Computed values

Al₂O₃ (R3̄, no. 148) by PBE0@PBE → calculated smallest valence-to-conduction band gap at the same k-point 8.363 eV; vs observed: Al2O3 (α, R-3c): band gap 8.7 eV (single crystal)
ordered In₀.₂₅Al₀.₇₅As (P4̄3m, no. 215) by B3LYP → calculated smallest valence-to-conduction band gap at the same k-point 2.408 eV